Calculated properties

- tetragonal FeMnBaP2 (100) surface [No. 119], slab thickness = 7.6 Å: HSE06 average DOS within approximately ±0.2 eV of the Fermi level 0.304 states/eV per atom, spin polarisation near the Fermi level 57.17 %, maximum atom-resolved spin moment 3.835 Bohr magnetons
- tetragonal WVGe4 (110) surface [No. 123], slab thickness = 6.9 Å: HSE06 average DOS within approximately ±0.2 eV of the Fermi level 0.360 states/eV per atom, spin polarisation near the Fermi level 7.99 %, maximum atom-resolved spin moment 2.603 Bohr magnetons
- Pd4Nb5As4, (110)-oriented slab, ca. 7 Å thick, outermost palladium exchanged for nickel: HSE06 average DOS within approximately ±0.2 eV of the Fermi level 0.321 states/eV per atom
- PtNi3Al6 [P3m1], (11-20) surface, 8.1 Å film: SG4 average DOS within approximately ±0.2 eV of the Fermi level 0.408 states/eV per atom
- monoclinic Ag6Pd2Mg (001) surface [No. 12], slab thickness = 12.0 Å: SOGGA (remark: doubtful) average DOS within approximately ±0.2 eV of the Fermi level 0.318 states/eV per atom
- monoclinic Sn2Cu3Pd4 (100) surface [No. 12], slab thickness = 8.0 Å: HSE06 (remark: doubtful) average DOS within approximately ±0.2 eV of the Fermi level 0.293 states/eV per atom
- monoclinic SnTiZr2Te8 [No. 10], 2D slab, 2 ML: LDA average DOS within approximately ±0.2 eV of the Fermi level 0.331 states/eV per atom
- tetragonal YCaS2 (110) surface [No. 123], slab thickness = 11.0 Å: PBEsol average DOS within approximately ±0.2 eV of the Fermi level 0.281 states/eV per atom
- VNiGa [I4mm]: r2SCAN+rVV10 average DOS within approximately ±0.2 eV of the Fermi level 0.651 states/eV per atom, Fermi-surface average of v_F 2.902 10⁵ m/s
- orthorhombic In3CuAu2Y2Ca (110) surface [No. 38], slab thickness = 5.4 Å: PBEsol (remark: doubtful) average DOS within approximately ±0.2 eV of the Fermi level 0.756 states/eV per atom
- monoclinic Ti5MgN6 (010) surface [No. 12], slab thickness = 4.5 Å: HSE12s (remark: doubtful) average DOS within approximately ±0.2 eV of the Fermi level 0.223 states/eV per atom
- cubic GaIrRuCr (110) surface [No. 216], slab thickness = 10.5 Å: BEEF-vdW (remark: not the ground state) average DOS within approximately ±0.2 eV of the Fermi level 0.863 states/eV per atom, spin polarisation near the Fermi level 46.12 %, maximum atom-resolved spin moment 2.363 Bohr magnetons
- tetragonal GaFe8 (110) surface [No. 139], slab thickness = 11.9 Å: PBEsol average DOS within approximately ±0.2 eV of the Fermi level 1.090 states/eV per atom, spin polarisation near the Fermi level -9.17 %, maximum atom-resolved spin moment 2.456 Bohr magnetons
- Ru6Mo, (001)-oriented slab, ~12 Å thick ({210} of the parent cubic lattice), outermost Ru replaced by Fe: r2SCAN average DOS within approximately ±0.2 eV of the Fermi level 1.006 states/eV per atom, spin polarisation near the Fermi level -8.91 %, maximum atom-resolved spin moment 2.956 Bohr magnetons
- CoNb2, (101)-oriented slab, thickness ≈ 10 Å: LDA average DOS within approximately ±0.2 eV of the Fermi level 1.174 states/eV per atom
- tetragonal Ga3Mn2 (100) surface [No. 83], slab thickness = 9.0 Å: HISS average DOS within approximately ±0.2 eV of the Fermi level 0.269 states/eV per atom, spin polarisation near the Fermi level -13.97 %, maximum atom-resolved spin moment 4.324 Bohr magnetons
- orthorhombic Al2CuPd2Y3Mg (010) surface [No. 38], slab thickness = 6.2 Å: HSE06 average DOS within approximately ±0.2 eV of the Fermi level 0.577 states/eV per atom
- orthorhombic Ru2Cr (100) surface [No. 62], slab thickness = 5.1 Å: LDA average DOS within approximately ±0.2 eV of the Fermi level 1.248 states/eV per atom
- L21 InCu2Zr: vdW-DF-cx average DOS within approximately ±0.2 eV of the Fermi level 0.336 states/eV per atom, Fermi-surface average of v_F 6.810 10⁵ m/s
- TiV2 [I4/mmm], (110) surface, 8.6 Å film: r2SCAN average DOS within approximately ±0.2 eV of the Fermi level 1.478 states/eV per atom
- tetragonal NiNb4As (101) surface [No. 124], slab thickness = 5.8 Å: PBEsol average DOS within approximately ±0.2 eV of the Fermi level 1.146 states/eV per atom
- tetragonal Hf5Te4 (110) surface [No. 87], slab thickness = 15.0 Å: PBEsol average DOS within approximately ±0.2 eV of the Fermi level 0.530 states/eV per atom
- tetragonal SnIn2Au4Sb (100) surface [No. 139], slab thickness = 14.0 Å: r2SCAN (remark: doubtful) average DOS within approximately ±0.2 eV of the Fermi level 0.465 states/eV per atom
- monoclinic Sn2Au3Sb2 (110) surface [No. 12], slab thickness = 8.1 Å: PBEsol average DOS within approximately ±0.2 eV of the Fermi level 0.439 states/eV per atom